Calculated properties

Within DFT (r2SCAN), rhombohedral MgCsAsO4 (space group R-3) is found to have a compression modulus of 49 GPa.